GGA-PBEsol gives rhombohedral mercury(II) hexafluorosilicate (HgSiF6) (R-3) (remark: without LO-TO splitting) a top optical phonon of 673 cm⁻¹.
SevenNet-0 (machine-learned potential) gives monoclinic Ta6O (C2/m) (ε_biax = -1.2% in the (001) plane) (remark: without LO-TO splitting) a top optical phonon of 334 cm⁻¹.
GGA-PBEsol gives V5Mo3 (P4/mmm) (remark: without LO-TO splitting) a top optical phonon of 304 cm⁻¹.
SevenNet-0 (machine-learned potential) gives tetragonal SrMgSi (P4_2/mmc) (remark: without LO-TO splitting) a top optical phonon of 274 cm⁻¹.
PET-OMat-S (machine-learned potential) predicts that rock-salt cadmium selenide (remark: without LO-TO splitting) has a top optical phonon of 79 cm⁻¹. Experimentally, CdSe (P63mc) has a zone-centre TO phonon of 5.13 THz.
GGA-PBEsol gives tetragonal CaZrPt2Sn (I-4m2) (remark: without LO-TO splitting) a top optical phonon of 218 cm⁻¹.
PET-OMAD-S (machine-learned potential) gives tetragonal Ag2TlBSe4 (I-4) (remark: without LO-TO splitting) a top optical phonon of 524 cm⁻¹.
r²SCAN gives trigonal In3Al3Sb2As4 (P3m1) (remark: without LO-TO splitting) a top optical phonon of 368 cm⁻¹.